First-principles data

Task: estimate the r²SCAN+U result for 2H-strontium nickelate.
Answer: enthalpy of formation -1.9 eV per atom

Q: What does r2SCAN give for Na$_{5}$LiAl$_{2}$F$_{12}$ [No. 148]?
A: The enthalpy of formation is -3.4 eV per atom.